First-principles data

crystal, symmetry, functional, result
monoclinic Nb3TaN, P2/m, r2SCAN, average QTAIM atomic volume of Ta 20.0 Å³; average QTAIM atomic volume of Nb 16.0 Å³; average QTAIM atomic volume of N 10.0 Å³
monoclinic RaAmP2O8, C2/c, r2SCAN, average QTAIM atomic volume of Ra 26.8 Å³; average QTAIM atomic volume of Am 15.2 Å³; average QTAIM atomic volume of P 2.7 Å³; average QTAIM atomic volume of O 14.1 Å³
rhombohedral CuPt3B, R-3m, r2SCAN, average QTAIM atomic volume of Pt 17.0 Å³; average QTAIM atomic volume of Cu 12.4 Å³; average QTAIM atomic volume of B 5.7 Å³
BiSb2Te4, R-3m, r2SCAN+rVV10, average QTAIM atomic volume of Bi 28.3 Å³; average QTAIM atomic volume of Sb 27.8 Å³; average QTAIM atomic volume of Te 36.4 Å³
triclinic In2Au4Ge, P-1, r2SCAN, average QTAIM atomic volume of Au 23.0 Å³; average QTAIM atomic volume of In 19.3 Å³; average QTAIM atomic volume of Ge 17.0 Å³
monoclinic CaAsSe3, P21/c, r2SCAN+rVV10, average QTAIM atomic volume of Ca 14.7 Å³; average QTAIM atomic volume of As 17.4 Å³; average QTAIM atomic volume of Se 32.4 Å³
CuInI4, I-4, r2SCAN+rVV10, average QTAIM atomic volume of Cu 16.6 Å³; average QTAIM atomic volume of In 22.0 Å³; average QTAIM atomic volume of I 46.3 Å³
Mg4RhGa, I4/mcm, r2SCAN, average QTAIM atomic volume of Mg 9.1 Å³; average QTAIM atomic volume of Rh 42.3 Å³; average QTAIM atomic volume of Ga 36.6 Å³
Rb3TeSe2, P-62m, r2SCAN+rVV10, average QTAIM atomic volume of Rb 30.9 Å³; average QTAIM atomic volume of Te 53.4 Å³; average QTAIM atomic volume of Se 43.8 Å³
orthorhombic GaCaP, Pnma, r2SCAN, average QTAIM atomic volume of Ca 14.0 Å³; average QTAIM atomic volume of Ga 19.5 Å³; average QTAIM atomic volume of P 31.6 Å³
orthorhombic Al2MgCa2, Immm, r2SCAN, average QTAIM atomic volume of Ca 16.7 Å³; average QTAIM atomic volume of Mg 12.1 Å³; average QTAIM atomic volume of Al 44.0 Å³
monoclinic Sn3Cu2Ca2, C2/m, r2SCAN, average QTAIM atomic volume of Ca 15.1 Å³; average QTAIM atomic volume of Cu 20.1 Å³; average QTAIM atomic volume of Sn 29.8 Å³
orthorhombic Au2Pt2La5, Cmce, r2SCAN, average QTAIM atomic volume of La 23.5 Å³; average QTAIM atomic volume of Pt 30.6 Å³; average QTAIM atomic volume of Au 35.9 Å³
Rb2Li2ThTe4, C2/m, r2SCAN+rVV10, average QTAIM atomic volume of Rb 30.3 Å³; average QTAIM atomic volume of Li 4.0 Å³; average QTAIM atomic volume of Th 24.1 Å³; average QTAIM atomic volume of Te 53.6 Å³
tetragonal Pd9Mg2Sc, P4/mmm, r2SCAN, average QTAIM atomic volume of Sc 9.8 Å³; average QTAIM atomic volume of Mg 5.4 Å³; average QTAIM atomic volume of Pd 18.2 Å³
tetragonal SnPt15Mg4, P4/mmm, r2SCAN, average QTAIM atomic volume of Mg 4.9 Å³; average QTAIM atomic volume of Pt 18.3 Å³; average QTAIM atomic volume of Sn 13.4 Å³